optB88-vdW//rev-vdW-DF2 predicts that the reaction Ir(hfac)* → Ir(CF3C(O)CC(CF3)O)* + H* on Ir(211) (hfac: hexafluoroacetylacetonate) (remark: the same calculation in rev-vdW-DF2 missed its lab check) has an activation barrier from the adsorbed reactant of 0.69 eV.
r2SCAN+rVV10//rev-vdW-DF2 predicts that the reaction Al(CH3CH(CH2)CH3)(Cp)* → Al(CH3CH(CH2)CH3)* + (Cp)* on Al/Ir-terminated IrAl(110) (remark: the same calculation in rev-vdW-DF2 missed its lab check; the saddle is mainly another motion than the bond's breaking) has an activation barrier from the adsorbed reactant of 0.79 eV.
optB88-vdW//rev-vdW-DF2 predicts that scission of a ring bond in cyclo[CH(O)CHCHCHCH]*, yielding CHCHCHCHCHO*, on Ru(0001) (remark: the same calculation in rev-vdW-DF2 missed its lab check) has an activation barrier from the adsorbed reactant of 0.69 eV.
rev-vdW-DF2 predicts that the reaction CH3CCH3* → CH3CCH2* + H* on Si/Ti-terminated C54-TiSi2(131) (axes a < b < c) (remark: this method missed its lab check) has an activation barrier from the adsorbed reactant of 0.55 eV.
rev-vdW-DF2 gives SiHI₃* → SiI₃* + H* on the Si-terminated TaSi₂(101̄2) surface (remark: this method missed its lab check) an activation barrier from the adsorbed reactant of 0.15 eV and an energy of the transition state relative to the gas-phase reactant of -0.53 eV.
r2SCAN+rVV10//rev-vdW-DF2 predicts that CO₂* → CO* + O* on Mo(110) precovered with 6.2 O/nm² (1.12 nm² surface supercell) (remark: the same calculation in rev-vdW-DF2 missed its lab check on clean surfaces' barriers; the layer rearranges into a higher form than its reference, and a lower one may exist) has an activation barrier from the adsorbed reactant of 0.30 eV, a reverse activation barrier from the separately adsorbed products of 1.87 eV and an energy of the transition state less that on the clean surface, both relative to the gas of 0.63 eV.
r2SCAN+rVV10//rev-vdW-DF2 gives SiH₃I* → SiH₂I* + H* on the Si-terminated CoSi₂(111) surface (remark: the same calculation in rev-vdW-DF2 missed its lab check; the saddle is mainly another motion than the bond's breaking) an activation barrier from the adsorbed reactant of 0.24 eV and an energy of the transition state relative to the gas-phase reactant of -0.15 eV.
r2SCAN+rVV10//rev-vdW-DF2 predicts that the reaction cyclo[CH2CH2CH2CH2CH2CH2CH2CH]* → cyclo[CH2CH2CH2CH2CH2CH2CHCH]* + H* on Rh(111) (remark: the same calculation in rev-vdW-DF2 missed its lab check; the slab's lower magnetic state isn't used) has an activation barrier from the adsorbed reactant of 0.37 eV.
optB88-vdW//rev-vdW-DF2 gives the elementary step Al(CH₃)₂Cl₂* → Al(CH₃)Cl₂* + CH₃* on Al₃Sc(111) with mixed Al/Sc termination (remark: the same calculation in rev-vdW-DF2 missed its lab check; a lower path, on which other bonds change too, may exist; only an estimate, as no saddle converged) an activation barrier from the adsorbed reactant of 0.97 eV.
r2SCAN+rVV10//rev-vdW-DF2 gives CH₃CH(CH₃)NCHCHN* → CH₃CH(CH₃)NCHCH* + N* on Ni/Si-terminated NiSi(111) (remark: the same calculation in rev-vdW-DF2 missed its lab check) an activation barrier from the adsorbed reactant of 1.08 eV.
rev-vdW-DF2 gives SiClI* → SiI* + Cl* on the Si-terminated tetragonal MoSi₂(112) surface (remark: this method missed its lab check) an activation barrier from the adsorbed reactant of 0.28 eV.
r2SCAN+rVV10//rev-vdW-DF2 gives the reaction SiF3CH3* → CH3* + SiF3* on Si-terminated PtSi(011) (axes b < a < c) (remark: the same calculation in rev-vdW-DF2 missed its lab check) an activation barrier from the adsorbed reactant of 1.57 eV and an energy of the transition state relative to the gas-phase reactant of 1.22 eV.